InTlHo (Cmmm, orthorhombic), neutral v(Tl); r2SCAN (remark: 4f moments left out); vacancy-induced Δμ_tot: 0.00 Bohr magnetons
Hf3GeO8 (I-42m), neutral Hf vacancy; r2SCAN; vacancy-induced Δμ_tot: 0.00 Bohr magnetons
Ti5Al2CN2 (R3m), neutral N vacancy; r2SCAN; vacancy-induced Δμ_tot: 0.00 Bohr magnetons
CoPt4 (I4/mmm), neutral Co vacancy; r2SCAN; vacancy-induced Δμ_tot: -2.6 Bohr magnetons
AlGaZnSe4 (I-4, tetragonal), neutral v(Al); r2SCAN; vacancy-induced Δμ_tot: 1 Bohr magnetons
Hf4InN3 (P63/mmc, hexagonal), neutral v(N); r2SCAN; vacancy-induced Δμ_tot: 0.00 Bohr magnetons
In3AsTe3 (Cm), neutral Te vacancy; r2SCAN+rVV10; vacancy-induced Δμ_tot: 0.00 Bohr magnetons
Ti5In2N3 (R-3m, rhombohedral), neutral v(In); r2SCAN; vacancy-induced Δμ_tot: 0.00 Bohr magnetons
antiperovskite Ca3GeN, neutral v(N); r2SCAN; vacancy-induced Δμ_tot: -2.66 Bohr magnetons
BN (F-43m, cubic), neutral v(N); r2SCAN; vacancy-induced Δμ_tot: 1 Bohr magnetons
Tl9Ir4Y11 (Cmmm, orthorhombic), neutral v(Y); r2SCAN; vacancy-induced Δμ_tot: 0.00 Bohr magnetons
Zn2CdS3 (Cc, monoclinic), neutral v(Cd); r2SCAN+rVV10; vacancy-induced Δμ_tot: 0.00 Bohr magnetons